Crystal  System  Theory  Remark  Atoms-in-molecules (AIM) charge on Ga in the ground state [e]  Final-state Bader charge of Ga, including the core-hole charge [e]
bare β-Ga2O3(010)  surface Ga atom (bonded to 3 O, and to O of the adsorbate; 0.1 Å below the adsorbate-free surface's top heavy atom) beside the adsorbed product of the step H2O → OH* + H* (H2O dissociates at a bond to H), coverage 0.73 per nm²  r²SCAN on r²SCAN+rVV10 geometries  the surface is metastable, as it has a lower form; the product may have lower forms  1.92  2.31